Simulation summary

According to G0W0 from r2SCAN + r2SCAN relaxation energies, an interstitial Pt atom in GaAl₇N₈ (Cm) (ordered alloy) (remark: a lower state may be missing; not converged with the cell's size; spin-orbit coupling matters here, and is left out; less sure for a partly filled d or f shell; the host's gap may be too narrow; not checked against measurements) has an ε(+/0) − E_v of 2.04 eV and an ε(0/-) − E_v of 4.79 eV. At the HSE06 ΔSCF on r2SCAN geometries level, a Zn atom (with a share of the trapped electrons; neighbours O at 1.94, 2.05 and 2.06 Å; nearest metal Zn at 2.52 Å; 2.62 Å from the defect) at interstitial H (charge -1; as a hydroxyl; nearest metals Ga at 2.2 Å, Ga at 2.5 Å, Zn at 2.6 Å, Zn at 2.6 Å and Zn at 2.9 Å) in amorphous GaZnO_x (Ga/Zn = 1/5) (remark: not checked against measurements; a learned potential made the glass; it may ionize in a larger cell; metals trap two of the electrons, and in HSE06 such forms are almost never as stable as charge +1; without the cell's charged background, about 0.2 eV higher per unit of positive charge) shows a Zn 2p core-level shift (CLS) from the mean Zn binding energy in the pristine film of -0.22 eV. At the DD-r2SCAN level, Ti on the B site in zinc-blende boron arsenide (most stable geometry for each charge state) (remark: not checked against measurements) shows an ε(0/-) − E_v of 1.30 eV, a ∂(ε(0/-1) − E_VBM)/∂P of -1 meV/GPa and a pressure coefficient of the depth of the (0/-1) charge transition level below the conduction band edge of -6 meV/GPa. At the r2SCAN meta-GGA level, interstitial N next to a vacancy of Al in Al3Ni (Pnma) (vacancy on the 8d Al site) (remark: only metastable, as the same atoms are lower as a pair) shows a defect relaxation volume (192-site supercell) of 1.0 Å3, a nearest defect atom–Al distance of 1.85 angstrom, an offset of the N atom from the centre of the vacant lattice site of 2.52 angstrom and a Bader charge of the N defect atom of -2.43 e. At the DD-PBE0 on HSE06 geometries level, Mn on the Al site in wurtzite aluminum nitride (P6₃mc) (charge +1, spin 3/2, about Cs symmetry, nucleus: Al with 4 N at 1.87 to 1.95 Å, 3.08 Å from the atom with the most spin) shows a quadrupole coupling constant C_Q(²⁷Al) of 7.53 MHz and a spin density integrated over the atom's Voronoi cell of 0.004 electrons. At the LAK on r2SCAN geometries level, an O atom (bonded to 2 Ga and 1 Zn; 2.62 Å from the defect) at interstitial H (charge -1; as a hydroxyl; nearest metals Ga at 2.4 Å, Zn at 2.7 Å, Ga at 2.8 Å, Ga at 3.0 Å and Ga at 3.0 Å) in amorphous GaZnO_x (Ga/Zn = 2/1) (remark: such values missed their lab check; a learned potential made the glass; metals trap two of the electrons) shows a ¹⁷O C_Q of 5.04 MHz. At the r2SCAN ΔSCF level, amorphous In-Zn oxide (In:Zn = 2:1) (defect-free, quenched sample 6) (remark: such values missed their lab check; a learned potential made the glass) shows a change in the average core-level separation E_b(O 1s) − E_b(In 3d) compared with the In₂O₃ crystal of -0.11 eV and a change in the average core-level separation E_b(O 1s) − E_b(Zn 2p) compared with the ZnO crystal of -0.50 eV. At the r2SCAN+rVV10 level, the band of the Si-Cl stretch of Cl bonded to Si (one mode per cell) at the reacting site before the step Cl* + H* → HCl(g) (at neighbouring atoms of two dimers in one row (Si-Cl and C-H)) on otherwise uncovered (001) face of silicon in its 2×1 reconstruction (cell covering 2.4 square nanometres) shows a harm. freq. of 503 cm^-1 and a harmonic wavenumber after deuteration (H → D) of 503 cm^-1. At the DFT (PBEsol) level, Nb_4/RuAl(110) (clean surface) (lowest-energy geometry found, no chemical reaction with the support) (remark: the same calculation in r2SCAN+rVV10 missed its lab check; the program warned about an electronic state) shows a per-atom atomization energy of the supported cluster, to free atoms and the bare surface of 7.19 eV. According to RPBE//r2SCAN+rVV10, the reaction In(SCH3)3* → In vacancy + In(SCH3)3(g) at a top In atom (originally bonded to 6 F) on InF3(01-12) (1.17 nm² cell) (remark: not checked against measurements; a state may be metastable) has a desorption energy of the etching product of 1.48 eV. According to RPBE//rev-vdW-DF2, the reaction Ir(cod)(Cp)* → Ir(cyclo[CCH2CH2CHCHCH2CH2CH])(Cp)* + H* on Ir(211) precovered with 7.7 CO per nm² (1.82 nm² cell, cod: 1,5-cyclooctadiene) (remark: the clean surface was searched harder than the layer; it binds differently on the clean surface) has a difference in gas-referenced transition-state energy between the covered and clean surfaces (covered − clean) of 2.36 eV. At the RPBE//rev-vdW-DF2 level, the dissociation of adsorbed CHCCHCCHO into adsorbed CHCCHCCO and H on Rh(100) (remark: not checked against measurements) shows a reaction energy E_rxn, non-interacting separate adsorbates of -0.23 eV. At the r2SCAN+rVV10//rev-vdW-DF2 level, SiHBr₃* dissociation to SiBr₃* + H* over Si-terminated HfSi(210) (lattice constants b < c < a) (remark: not checked against measurements) shows a reaction energy E_rxn, non-interacting separate adsorbates of -0.35 eV. At the ωB97M-V without VV10//ωB97X-D3(BJ) level, gaseous NbF5(SMe2) (name: (dimethyl sulfide)pentafluoroniobium) shows a dipole moment of 4.71 D. At the HSE06 ΔSCF on r2SCAN+rVV10 geometries level, a C atom (in C6H18N3Zr; bonded to 3 H and N; one of 6 alike) of the adsorbed product of the step O-H* + Zr(NMe2)4 → O-Zr(NMe2)3* + HNMe2 on hydroxylated anatase TiO₂(001) slab with 4.7 terminally bound OH per nm² of surface (coverage 0.78 × 10¹⁴ cm⁻²) (remark: not checked against measurements; the real surface's full reconstruction is left out; the product may have lower forms) shows a ΔE_B(C 1s) referenced to the mean of 8 C atoms bonded to 3 H and N in gas-phase TDMAZ of -0.09 eV. According to PBEsol on rescaled r2SCAN geometries, (111) cleavage through a layer of substitutional B on Si sites in cobalt disilicide (Fm3̄m) (CaF2-type structure, B areal density 2.05 nm⁻² or 1 per 4 in-plane primitive cells, neutral supercell, cut between layers spaced 1.53 Å, Si outermost on both faces) (remark: not checked against measurements) has a rigid ΔW_sep per B atom (doped minus pure crystal) of 0.67 eV, a critical stress σ_c for rigid cleavage, estimated at the r²SCAN peak-stress opening of 30.6 GPa and a peak traction change Δσ_max/σ_max,0 relative to the pure crystal (estimated at the r²SCAN peak opening) of 5.1 %. At the RPBE//rev-vdW-DF2 level, Rh(CH₂CHCH₂)(CO)₂* → Rh(CH₂CHCH₂)(CO)* + CO* on H-precovered (7.9 nm⁻²) Al/Rh-terminated RhAl(110) (1.01 nm² of surface per periodic cell) shows an E_TS − E_IS, with the adsorbed reactant as initial state of 0.37 eV, an apparent activation barrier, referenced to the gas-phase reactant of -0.26 eV and a difference in gas-referenced transition-state energy between the covered and clean surfaces (covered − clean) of 1.00 eV. According to HISS, Ti on the W site in 2H-tungsten diselenide (total spin moment of 1 μB in the -1 charge state and 0 μB in the -2 charge state) (remark: an unsure charge correction; such values missed their lab check) has a structural relaxation energy of the q = -1 state from the atomic positions of the q = -2 state of 0.06 eV, a Huang–Rhys factor for lattice relaxation after the charge-state change -2 → -1, evaluated in charge state -1 of 3.7, a 1D effective phonon energy ħΩ, charge -1, -1/-2 CCD of 17 meV, a structural relaxation energy of the q = -2 state from the atomic positions of the q = -1 state of 0.08 eV, a Huang–Rhys factor for lattice relaxation after the charge-state change -1 → -2, evaluated in charge state -2 of 4.4 and a 1D effective phonon energy ħΩ, charge -2, -1/-2 CCD of 18 meV. According to rev-vdW-DF2, the band of the symmetric C-H stretch of CH2 bonded to O and Ru (one mode per cell) at the reacting site after the step OMe* → H2C=O* + H* (earlier: OMe is adsorbed alone) on bare Ru(0001) (1.0 nm² cell) (remark: the product may have lower forms) has a ⟨d⟩ of the stretching bonds of 1.105 angstrom. At the binary-encounter-Bethe (BEB) theory on Hartree-Fock orbitals with an ωB97M-V threshold level, gaseous GeMe2(iPr) (name: isopropyldimethylgermanium) (remark: this method missed its lab check) shows a peak total electron-impact ionisation cross-section of 17.8 Å². According to r2SCAN on r2SCAN+rVV10 geometries, γ-InSe (R3m) with P on 6.25% of the Se sites (1.1×10²¹ cm⁻³) (bulk layered crystal, periodic array of neutral dopants, site beside 3 In (in its layer's lower half, along z), at the undoped r2SCAN+rVV10 lattice, site symmetry 3m, no spin-orbit coupling) (remark: not checked against measurements; another form is close in energy, and other methods may prefer it) has a Fermi-surface spectral weight of the unfolded band of 62 %, a P character of the band at the Fermi surface of 21 % and a host band weight on the substitution site before doping (at the Fermi surface) of 4.4 %. At the r2SCAN meta-GGA level, CdSe (P63mc) (wurtzite structure, in tension along [2-1-10], other stresses relaxed) shows a σ_true (tension, ε = 1%) of 0.42 GPa, a σ_true (tension, ε = 2.5%) of 1.03 GPa, a σ_true (tension, ε = 5%) of 1.95 GPa, a σ_true (tension, ε = 7.5%) of 2.76 GPa, a σ_true (tension, ε = 10%) of 3.47 GPa and a σ_true (tension, ε = 12.5%) of 4.08 GPa. According to LAK on r2SCAN geometries, bulk GaP (F-43m) in which 1.56% of the phosphorus sites are occupied by oxygen (impurity density 3.9×10²⁰ cm⁻³) (periodic neutral impurities, r2SCAN lattice of the undoped host, spin-orbit coupling neglected) (remark: not checked against measurements; one dopant per cell can't show mixed charge states) has a number of delocalized host-band carriers per dopant atom of 0.00. According to HSE06 on r2SCAN geometries, an O atom (bonded to 1 In and 3 Zn; 2.66 Å from the defect) at an O vacancy with one H 3.9 Å away (charge -1; as H on metal; the missing O was bonded to 1 In and 3 Zn; the metals nearest to the vacant site are Zn at 1.5 Å, Zn at 1.7 Å, Zn at 1.8 Å, Zn at 2.6 Å and Zn at 2.9 Å) in amorphous InZnO_x (In/Zn = 1/3) (remark: such values missed their lab check; a learned potential made the glass; metals trap two of the electrons, and in HSE06 such forms are almost never as stable as charge +1) has a ¹⁷O C_Q of -2.63 MHz.